Calculated properties

a Si dangling bond (backed by two Si and one O) near the interface of SiO2 on Si0.75Ge0.25(001) strained to Si, 0.7 Å into the Si0.75Ge0.25 from interface 2, total charge 0, reaction: Si• + HF → Si-F + H by LC-ωPBE (remark: one path at one site in one model; not checked against measurements) -> ΔE_rxn (separated reactants → separated products) 0.18 eV
bare tetragonal SrTiO3(001), SrO-ended, ordered monolayer of the amine C10H6F17N (R-NH2 → RNH2*, R = 1H,1H,2H,2H-perfluorodecyl), 2.2 molecules per nm², 2 per cell by optB88-vdW on rev-vdW-DF2 geometries (remark: this kind of calculation missed its lab check; such changes were mostly too negative) -> coating-induced vacuum level shift without band bending -0.25 eV
aqueous conversion of [Ga(C5H7NO4)(H2O)3]⁺ (octahedral, singlet, ligand bound by 1 amine N and 2 carboxyl O) to [Ga(C5H8NO4)(OH)(H2O)3]⁺ (octahedral, singlet, ligand bound by 1 amine N and 1 carboxyl O, protonated at carboxyl O), balanced by liquid water; ligand, in any protonation state: L-glutamate by ωB97M-V/SMD//B3LYP-D4 with 12 explicit outer waters and a learned potential's vibrations (remark: not checked against measurements; unsure by about 10 kJ/mol) -> change in standard Gibbs free energy at 25 °C 8.0 kJ mol⁻¹
tetragonal (P42/nmc) HfO2 with Gd on 6.25% of the cation sites and compensating vacancies on 1.56% of the O sites, clamped to the polar phase's (111) plane at -3% biaxial strain, in its own lowest orientation, one quasi-random Hf30Gd2O63 cell by r2SCAN+rVV10 (remark: this method missed its lab check; the tetragonal cell is distorted, and is tetragonal only on average) -> total energy difference with respect to the Pca2_1 ferroelectric film -22.5 meV per formula unit
SiH2Cl* on CsCl-structured RuSi(110), Ru/Si-terminated, precovered with 7.2 Cl nm⁻², cell cross-section 0.97 nm^2 by rev-vdW-DF2 -> adsorbate net charge from Bader charge analysis 0.24 e, Δφ on adsorption -0.16 eV, highest harmonic wavenumber of the adsorbate 2156 cm-1
Be-alloyed rock-salt MgO containing 4 Be in place of Mg per 16 formula units, epitaxial (111) film, in-plane biaxial strain of -1%, single quasirandom supercell with P1 symmetry, a ≤ b ≤ c in pseudocubic notation by DFT-LDA (remark: the same calculation in r2SCAN+rVV10 missed its lab check; for one orientation of the dopants; r2SCAN+rVV10 missed a lab check of how strain shifts anatase's soft mode) -> ratio of the soft-mode dielectric strength to the ionic permittivity along b 0.15
MgO (space group Fm-3m), Os on Mg's site, charge +3, spin 3/2, about Oh symmetry, nucleus: O with 6 Mg at 2.08 to 2.14 Å, 3.6 Å from the atom with the most spin, mean of 8 alike by r2SCAN on HSE06 geometries -> ¹⁷O NQCC -0.07 MHz, Voronoi spin population of the atom 0.004 electrons
InAs(110) surface without adsorbates, reaction NH3(g) → NH2* + H* (dissociative adsorption; NH2 goes to the In atom and H to the As atom) at two bonded surface atoms (bare In and bare As), periodic surface cell, 1.57 nm² by rev-vdW-DF2//r2SCAN+rVV10 (remark: r2SCAN+rVV10 missed its lab check on barriers) -> forward reaction barrier from the adsorbed state 2.02 eV, transition state energy with respect to the isolated reactants 1.03 eV, activation energy for the back reaction 0.41 eV
m-ZrO2, C–Nb defect pair (C_{O}–Nb_{Zr}), charge 0, spin 1/2, on the O site with 4 Zr at a mean 2.21 Å, about C1 symmetry, nucleus: O with 1 Nb at 2.03 Å and 2 Zr at 2.10 to 2.16 Å, 2.74 Å from the atom with the most spin by HSE (remark: this charge is never the stable one) -> ¹⁷O A_iso -6.76 MHz, anisotropic part b of the ¹⁷O hyperfine interaction (A∥ = a_iso + 2b) -2.84 MHz, ¹⁷O NQCC -1.71 MHz, EFG asymmetry parameter η 0.20, Voronoi spin population of the atom 0.016 electrons, site-projected net spin of s character (PAW sphere) 0.001 electrons
bromine-assisted abstraction NH3* + Br* → NH2* + HBr* on Mo(321) precovered with 6.3 Br per nm², cell cross-section 1.11 nm^2 by harmonic transition-state theory on RPBE//rev-vdW-DF2 (remark: the layer rearranges into a higher form than its reference, and a lower one may exist) -> log10 k_fwd (s⁻¹ per site, unit coverages) at 200 °C -4.1, log10 k_fwd (s⁻¹ per site, unit coverages) at 300 °C -1.2, log10 k_fwd (s⁻¹ per site, unit coverages) at 400 °C 0.9
gaseous ZrCl2(OMe)2, name: dichlorodimethoxozirconium by G0W0@ωB97X-D3(BJ)//ωB97X-D3(BJ) (remark: not checked against measurements) -> electron binding energy of occupied level 7, numbered downward from the highest with degenerate levels taken together 12.7 eV, electron binding energy of occupied level 8, numbered downward from the highest with degenerate levels taken together 15.9 eV, electron binding energy of occupied level 9, numbered downward from the highest with degenerate levels taken together 16.1 eV, electron binding energy of occupied level 10, numbered downward from the highest with degenerate levels taken together 22.5 eV, electron binding energy of occupied level 11, numbered downward from the highest with degenerate levels taken together 23.9 eV, electron binding energy of occupied level 12, numbered downward from the highest with degenerate levels taken together 30.6 eV
silicon- and carbon-doped cubic rocksalt Al0.75Sc0.25N (8.33% of cation sites and 8.33% of anion sites, respectively), stress-free, Al32Sc12Si4C4N44 SQS supercell, one configuration by HSE06 on r2SCAN+rVV10 geometries (remark: not checked against measurements) -> highest occupied level relative to that of the wurtzite phase, aligned at the anions 0.41 eV, CBM offset from the wurtzite phase with alignment at the anions -0.51 eV
N on O's site with added H near the interface of amorphous HfO2 on amorphous In2O3, 5.5 Å into the amorphous In2O3 from interface 1 by HSE (remark: one site in one model; includes a wider rearrangement of the stack; an unsure charge correction; the passivant doesn't stay bonded at the defect; not checked against measurements) -> dissociation energy for release of a free H atom, defect charge q = +4 in both initial and final states 2.22 eV, energy gain on capture of a free H atom (positive if bound), Fermi level at the a-In2O3 valence band maximum 5.99 eV, binding energy of H relative to a free H atom (positive if bound), Fermi level at midgap of amorphous In2O3 4.97 eV, energy required to remove the H atom to a free atom, with the Fermi level at the CBM of amorphous In2O3 3.95 eV
amorphous Ga-Zn mixed oxide with a molar Ga-to-Zn ratio of 1:2, Zn atom (bonded to 4 O; 3.96 Å from the defect) at an O vacancy (charge +2; the missing O was bonded to 1 Ga and 3 Zn; nearest metals Zn at 2.5 Å, Zn at 2.7 Å, Zn at 2.8 Å, Zn at 2.9 Å and Ga at 3.0 Å) by HSE06 on r2SCAN geometries (remark: such values missed their lab check; a learned potential made the glass; includes a lasting rearrangement of the glass) -> ⁶⁷Zn quadrupolar coupling constant C_Q -19.2 MHz
BCl(NC4H8)⁻ + Cl dissociation channel of electron attachment to an isolated BCl2(NC4H8) molecule, ligand: pyrrolidino by B2GP-PLYP-D3(BJ)//ωB97X-D3(BJ) (remark: not checked against measurements) -> thermochemical threshold at 0 K 4.71 eV
Al3Cu2 (space group P-3m1, trigonal), freestanding [2-1-10]-oriented nanowire, 1.06 nm in diameter,, modeled as a periodic Al15Cu10 cell of 25 atoms by PBEsol on rescaled r2SCAN geometries (remark: run without spin, though it may be magnetic) -> N(EF) 0.425 states/(eV atom)